GGA-PBEsol run on barite-type ClO₄Tl finished: calculated band gap = 4.73 eV